DFT results

Task: estimate the DFT-PBE result for MgScGaO4 (R3m, No. 160) (+4.5% [0001] uniaxial strain).
Answer: lattice parameter along the a axis 3.290 Å, unit-cell parameter c 26.44 Å, density 4.079 g cm⁻³, mean nearest-neighbour distance 2.004 Å, distance from magnesium to the closest atom in its first coordination shell 1.989 Å and longest Mg bond length in the first coordination shell 2.050 Å